{"formula": "zirconium molybdenum boride (ZrMo2B2)", "sg": "P4/mbm", "xc": "r2SCAN meta-GGA", "bulk modulus B [GPa]": 240}
{"formula": "indium gallium sulfide (InGaS3)", "sg": "Cmc2_1", "case": "(010)-oriented surface", "xc": "r²SCAN+rVV10", "specific surface energy [J/m²]": 0.14}